DFT results

CsSb2F7 (C2/c), (100) surface plane, top layer half a layer of F, then SbF; DFT (r2SCAN); mean in-plane tensile surface stress 0.3 N/m
Ca5TeSe4 (I4/m), (001) surface plane, top layer Ca5TeSe4, then Ca5TeSe4; r2SCAN+rVV10; mean in-plane tensile surface stress 0.9 N/m
Nb3RuS6 (P6_322), (0001) surface plane, top layer half a layer of Ru, then 3 S; DFT (r2SCAN); mean in-plane tensile surface stress -0.4 N/m
MnBaSb2 (I4/mmm), (105) surface plane, top layer half a layer of Sb, then Mn; r2SCAN+rVV10; mean in-plane tensile surface stress 0.4 N/m
In2CdGeAs4 (I-42m), (001) surface plane, top layer half a layer of In, then 2 As; r2SCAN+rVV10; mean in-plane tensile surface stress 0.6 N/m
Al3ScC3 (P6_3/mmc), (10-12) surface plane, top layer half a layer of C, then Al; DFT (r2SCAN); mean in-plane tensile surface stress -1.4 N/m
LaPt2ZnSi (P4/nmm), (100) surface, ending in LaPt2ZnSi over LaPt2ZnSi; DFT (r2SCAN); mean in-plane tensile surface stress 1.4 N/m
MnYGe (Pnma), (100) surface plane, top layer Y, then Mn; DFT (r2SCAN); mean in-plane tensile surface stress 1.1 N/m
SrSn4 (Cmcm), (010) surface, ending in 2 Sn over Sr; DFT (r2SCAN); mean in-plane tensile surface stress -0.6 N/m
CoTaGe (Pnma), (001) surface plane, top layer Co, then Ge; DFT (r2SCAN); mean in-plane tensile surface stress 3.4 N/m
Pt2NiO6 (P-31m), (0001) surface plane, top layer half a layer of Ni, then 3 O; DFT (r2SCAN); mean in-plane tensile surface stress -1.2 N/m
Co16Ta6Si7 G phase, (100) surface plane, top layer half a layer of Si, then Ta; DFT (r2SCAN); mean in-plane tensile surface stress 2.2 N/m
Fe5B6 (Cmmm), (010) surface plane, top layer half a layer of Fe, then B; DFT (r2SCAN); mean in-plane tensile surface stress 2.6 N/m
La2Si3O9 (P63/m), (0001) surface, ending in La over 3 O; DFT (r2SCAN); mean in-plane tensile surface stress -1.9 N/m
MoSr2O4 (Pbca), (010) surface plane, top layer O, then Sr; r2SCAN+U; mean in-plane tensile surface stress 1.5 N/m
Sn2Rh (Cmce), (110) surface plane, top layer Sn, then Rh; DFT (r2SCAN); mean in-plane tensile surface stress 0.9 N/m
Rh2Ta (Pnma), (013) surface plane, top layer Rh2Ta, then Rh2Ta; DFT (r2SCAN); mean in-plane tensile surface stress 2.8 N/m
alpha-Zr, (0001) surface plane, top layer Zr, then Zr; DFT (r2SCAN); mean in-plane tensile surface stress 1.1 N/m
Cu2CaF9 (P321), (01-12) surface plane, top layer CuF2, then F; DFT (r2SCAN) (remark: The electron affinity lies outside the usual range, so it may be wrong); mean in-plane tensile surface stress -0.4 N/m
Zn3HgSe4 (Pmn2_1), (110) surface plane, top layer Se, then Zn and Se; r2SCAN+rVV10; mean in-plane tensile surface stress 0.3 N/m
Th2Au (I4/mcm), (211) surface, ending in Au over Th; DFT (r2SCAN); mean in-plane tensile surface stress 1.3 N/m
Nd2US5 (Pnma), (110) surface, ending in S over 2 S; DFT (r2SCAN) (remark: 4f levels left out); mean in-plane tensile surface stress 0.8 N/m
Zn2Si2SbAs3 (C2), (001) surface plane, top layer half a layer of Sb, then Zn; DFT (r2SCAN); mean in-plane tensile surface stress 1.8 N/m
CdCu2GeTe2Se2 (C2), (001) surface plane, top layer half a layer of Cd, then Te; r2SCAN+rVV10; mean in-plane tensile surface stress 0.2 N/m
NiCuSb2 (P-3m1), (10-10) surface, ending in Sb over NiCu; DFT (r2SCAN); mean in-plane tensile surface stress 0.5 N/m
SmNiO3 (Pnma), (100) surface, ending in 2 O over Sm; DFT (r2SCAN); mean in-plane tensile surface stress 1.2 N/m
In3Pd5 (Pbam), (010) surface plane, top layer half a layer of PdIn, then Pd; DFT (r2SCAN); mean in-plane tensile surface stress 2.2 N/m
WTi (Fd-3m), (110) surface plane, top layer WTi, then WTi; DFT (r2SCAN); mean in-plane tensile surface stress 2.5 N/m
Ba2ZnAs2 (Ibam), (110) surface, ending in Ba over As; r2SCAN+rVV10; mean in-plane tensile surface stress 0.2 N/m
L21 Zn2AuCu, (100) surface plane, top layer half a layer of Zn, then CuAu; DFT (r2SCAN); mean in-plane tensile surface stress 1.7 N/m
Au2NpSi2 (I4/mmm), (101) surface plane, top layer half a layer of Np, then Au; DFT (r2SCAN); mean in-plane tensile surface stress 1.0 N/m
La3BCCl3 (P2_1/m), (10-1) surface plane, top layer Cl, then Cl and La; DFT (r2SCAN); mean in-plane tensile surface stress 0.6 N/m